First-principles data

* Ti<sub>2</sub>IrSi<sub>5</sub> (C222), using the Ti<sub>2</sub>IrAl<sub>5</sub> cell parameters: HISS+SOC near-Fermi-level density of states (DOS, window half-width ≈ 0.2 eV) 0.459 states/eV per atom
* β-NbH: WC near-Fermi-level density of states (DOS, window half-width ≈ 0.2 eV) 0.288 states/eV per atom, ⟨v<sub>F</sub>⟩ 6.176 10⁵ m/s
* Ti4GaSn (P-6m2), -4.5% biaxial strain in the (11-20) plane: optB88-vdW near-Fermi-level density of states (DOS, window half-width ≈ 0.2 eV) 0.948 states/eV per atom, strain-induced change in total energy 55.17 meV/atom, average of the two in-plane principal stresses (tension taken as positive) -12.93 GPa
* La<sub>5</sub>Ag (P4/mmm), biaxially strained by +3% in the (110) plane: LDA near-Fermi-level density of states (DOS, window half-width ≈ 0.2 eV) 1.637 states/eV per atom
* BaZnSnSi2 (I-4m2): WC near-Fermi-level density of states (DOS, window half-width ≈ 0.2 eV) 0.407 states/eV per atom
* Ga4AlNSb4 (R3m): HISS near-Fermi-level density of states (DOS, window half-width ≈ 0.2 eV) 0.081 states/eV per atom
* Ti<sub>2</sub>ZrS<sub>4</sub>Se<sub>2</sub> (P3m1), biaxially strained by +0.5% in the (0001) plane: rVV10 near-Fermi-level density of states (DOS, window half-width ≈ 0.2 eV) 0.212 states/eV per atom, strain-induced change in total energy 0.437 meV/atom, average of the two in-plane principal stresses (tension taken as positive) 0.661 GPa
* ScTi<sub>2</sub>Si<sub>2</sub> (P4/mbm): OFR2 near-Fermi-level density of states (DOS, window half-width ≈ 0.2 eV) 1.049 states/eV per atom
* Zr<sub>3</sub>PdAl<sub>3</sub>Ge<sub>2</sub> (P-62m): HSE12s near-Fermi-level density of states (DOS, window half-width ≈ 0.2 eV) 0.544 states/eV per atom
* Mg<sub>3</sub>Pt<sub>3</sub>Ge (R-3m): optB86b-vdW near-Fermi-level density of states (DOS, window half-width ≈ 0.2 eV) 0.415 states/eV per atom
* CaPtP (P6<sub>3</sub>/mmc): PBEsol near-Fermi-level density of states (DOS, window half-width ≈ 0.2 eV) 0.486 states/eV per atom, Hill shear modulus 38.82 GPa, isotropic Young's modulus in the Voigt–Reuss–Hill (VRH) scheme 103.2 GPa, elastic stiffness c11 212.6 GPa, elastic stiffness c12 141.5 GPa, elastic stiffness c13 48.98 GPa
* NbCrN (P4/nmm): r2SCAN+SOC near-Fermi-level density of states (DOS, window half-width ≈ 0.2 eV) 0.364 states/eV per atom
* Heusler NbNi<sub>2</sub>Ga: MS-B86bl near-Fermi-level density of states (DOS, window half-width ≈ 0.2 eV) 0.568 states/eV per atom, ⟨v<sub>F</sub>⟩ 3.522 10⁵ m/s
* CaAlSi (Imma): r2SCAN near-Fermi-level density of states (DOS, window half-width ≈ 0.2 eV) 0.345 states/eV per atom, polarization-averaged intraband plasma energy 5.020 eV, direction-averaged ρλ 15.34 10⁻¹⁶ Ω m²
* La2ZrN3 (P-3m1): mBEEF near-Fermi-level density of states (DOS, window half-width ≈ 0.2 eV) 0.240 states/eV per atom
* AlZn3 (R-3m), +3% biaxial strain in the (0001) plane: r2SCAN near-Fermi-level density of states (DOS, window half-width ≈ 0.2 eV) 0.267 states/eV per atom
* CaScCu<sub>2</sub>Ge<sub>2</sub> (P-3m1): vdW-DF3-opt2 near-Fermi-level density of states (DOS, window half-width ≈ 0.2 eV) 0.415 states/eV per atom
* NbMoPd (P4/nmm): LDA near-Fermi-level density of states (DOS, window half-width ≈ 0.2 eV) 0.693 states/eV per atom
* AuNi3 (Pm-3m), on the lattice of AuCu3: SCAN near-Fermi-level density of states (DOS, window half-width ≈ 0.2 eV) 1.568 states/eV per atom, ⟨v<sub>F</sub>⟩ 2.180 10⁵ m/s, spin polarization around the Fermi energy -78.70 %, largest atomic spin magnetic moment 0.778 μ_B
* ordered MnIn<sub>0.5</sub>Ga<sub>0.5</sub> (P4/mmm): WC near-Fermi-level density of states (DOS, window half-width ≈ 0.2 eV) 0.447 states/eV per atom, ⟨v<sub>F</sub>⟩ 4.204 10⁵ m/s, spin polarization around the Fermi energy -22.14 %, largest atomic spin magnetic moment 2.470 μ_B
* LuRu<sub>2</sub> (Fd-3m): rMS-RPBEl near-Fermi-level density of states (DOS, window half-width ≈ 0.2 eV) 1.114 states/eV per atom
* Mo<sub>3</sub>Ag (P2/m): PBEsol near-Fermi-level density of states (DOS, window half-width ≈ 0.2 eV) 0.804 states/eV per atom, ⟨v<sub>F</sub>⟩ 3.879 10⁵ m/s, Hill shear modulus 56.78 GPa, isotropic Young's modulus in the Voigt–Reuss–Hill (VRH) scheme 156.4 GPa, Hill-averaged Poisson ratio 0.377, polycrystalline longitudinal sound velocity 5.233 km s⁻¹
* Hf<sub>2</sub>NbSe<sub>2</sub>Te<sub>4</sub> (P3m1): rVV10 near-Fermi-level density of states (DOS, window half-width ≈ 0.2 eV) 0.427 states/eV per atom, Hill shear modulus 22.26 GPa, isotropic Young's modulus in the Voigt–Reuss–Hill (VRH) scheme 54.68 GPa, elastic stiffness c11 91.91 GPa, elastic stiffness c12 19.68 GPa, elastic stiffness c13 13.09 GPa
* Mg<sub>2</sub>YFe<sub>2</sub> (I4/mmm): MS0 near-Fermi-level density of states (DOS, window half-width ≈ 0.2 eV) 0.595 states/eV per atom, spin polarization around the Fermi energy -17.97 %, largest atomic spin magnetic moment 2.252 μ_B
* W2PtRu (Amm2): r2SCAN near-Fermi-level density of states (DOS, window half-width ≈ 0.2 eV) 0.812 states/eV per atom
* ScNi2Al (P63/mmc): rev-vdW-DF2 near-Fermi-level density of states (DOS, window half-width ≈ 0.2 eV) 0.761 states/eV per atom
* D1a WNi<sub>4</sub>, uniaxially strained by +2% along [100], zero transverse strain: optB88-vdW near-Fermi-level density of states (DOS, window half-width ≈ 0.2 eV) 0.922 states/eV per atom
* LuTi<sub>2</sub>InC (P4/mmm), using the ScTi<sub>2</sub>InC cell parameters: SCAN near-Fermi-level density of states (DOS, window half-width ≈ 0.2 eV) 0.623 states/eV per atom
* Y3ZrN4 (Cmmm): r2SCAN near-Fermi-level density of states (DOS, window half-width ≈ 0.2 eV) 0.142 states/eV per atom
* CsCl-type RhIn (Pm-3m), biaxially strained by -2% in the (001) plane: BEEF-vdW near-Fermi-level density of states (DOS, window half-width ≈ 0.2 eV) 0.385 states/eV per atom, ⟨v<sub>F</sub>⟩ 5.917 10⁵ m/s, average of the two in-plane principal stresses (tension taken as positive) 0.025 GPa
* NbAu (P4/mmm): HSE06 near-Fermi-level density of states (DOS, window half-width ≈ 0.2 eV) 0.579 states/eV per atom, ⟨v<sub>F</sub>⟩ 6.952 10⁵ m/s, Hill shear modulus 78.78 GPa, isotropic Young's modulus in the Voigt–Reuss–Hill (VRH) scheme 208.3 GPa, elastic stiffness c11 289.5 GPa, elastic stiffness c12 130.9 GPa
* CoB2 (Pmmn): r2SCAN near-Fermi-level density of states (DOS, window half-width ≈ 0.2 eV) 0.606 states/eV per atom